{"compound": "C34H54Te2", "space_group": "P-1", "method": "rVV10", "remark": "doubtful: the cell isn't fully relaxed", "formation enthalpy [eV/atom]": -0.16}
{"compound": "C1 Fe2 La1 Si2 Y1", "space_group": "Cm, monoclinic", "system": "ε_[010] = +1.2%, uniaxial", "method": "HSE06", "DOS near EF (about ±0.2 eV) [states/eV per atom]": 0.270, "strain-induced change in total energy [meV/atom]": 1.640, "σ (uniaxial, tension positive) [GPa]": 2.686}
{"compound": "Cu4 In1 Li1", "space_group": "F-43m, cubic", "method": "PET-OMat-S (machine-learned potential)", "lowest zone-center optical phonon frequency (negative if imaginary) [cm-1]": 70.64}
{"compound": "fluorine", "space_group": "Cmce, orthorhombic", "method": "r²SCANh", "calculated band gap Eg [eV]": 5.07}
{"compound": "Fe1 Ga5 Ta1", "space_group": "P4/mmm, tetragonal", "system": "-0.75% (001) biaxial strain", "method": "r²SCAN", "remark": "doubtful: the k-mesh, or the interpolation on it, may be too coarse", "DOS near EF (about ±0.2 eV) [states/eV per atom]": 0.445}
{"compound": "Ta12 Ti1 W2 Zr1", "space_group": "Fm-3, cubic", "system": "ε_[110] = +2%, uniaxial", "method": "PBEsol", "DOS near EF (about ±0.4 eV) [states/eV per atom]": 1.013, "strain-induced change in total energy [meV/atom]": 2.748, "σ (uniaxial, tension positive) [GPa]": 2.565}
{"compound": "Cr2 Pd1 Te6", "space_group": "P-31m, trigonal", "system": "ε = +1% along [11-20], all other strain components zero", "method": "HSE06", "calculated band gap Eg [eV]": 0.00}
{"compound": "Ru8 W1", "space_group": "I4/mmm, tetragonal", "method": "MACE-MPA-0 (machine-learned potential)", "Hill shear modulus [GPa]": 186.3, "VRH-averaged elastic modulus E [GPa]": 470.4, "elastic tensor component C11 [GPa]": 604.1, "elastic tensor component C12 [GPa]": 149.6, "elastic tensor component C13 [GPa]": 239.0, "elastic tensor component C33 [GPa]": 506.4}